Calculated properties

SevenNet-l3i5 (machine-learned potential) run on Al₃Ru₂Mg(110) surface (P4/mmm), 8.7 Å thin film finished: surface formation energy = 1.59 J/m2
r2SCAN+rVV10 run on PbMgS₂(100) surface (C2/m), 5.6 Å thin film finished: calculated band gap = 2.12 eV
CAM-B3LYP run on MnIrO₄ (I4₁md), neutral native oxygen interstitial, supercell of 24 atoms (remark: doubtful) finished: calculated widest gap in the density of states around EF = 4.273 eV, calculated ε(lowest unoccupied) − ε(highest occupied) = 4.273 eV, total magnetic moment per cell = 0.000 μB, max. atomic spin moment ms = 2.872 μB
r²SCAN run on RuNbO4 (R-3m) finished: N(E) within ~0.4 eV of EF = 0.753 states/eV per atom